Simulation summary

According to DFT (PBEsol), ZnHgTi2O6 in R3, rhombohedral (remark: doubtful: the cell and its end members may not have kept one structure) has a ΔE_mix vs. R-3 ZnTiO3 and R-3 HgTiO3 of 15.57 meV/atom.